Computed values

HSE predicts that Mg1 Zr3 (space group No. 139) (-0.75% biaxial strain parallel to (001)) has a volume per atom of 22.3 Å³ per atom.